r2SCAN run on amorphous form of InGaZnO₄, O atom (bonded to 3 In and 1 Zn; 2.70 Å from the defect) at an O vacancy (charge +2; the missing O was bonded to 3 In and 1 Zn; nearest metals In at 2.2 Å, In at 2.4 Å, Zn at 2.5 Å, In at 2.5 Å and Zn at 3.1 Å) (remark: not checked against measurements; a learned potential made the glass; without the cell's charged background, about 0.2 eV higher per unit of positive charge; with the core hole its sign may differ) finished: initial-state O 1s binding-energy shift (relative to its element's mean in the defect-free film) = 0.50 eV, initial-state O 1s binding-energy shift (relative to the same atom without the defect) = 0.63 eV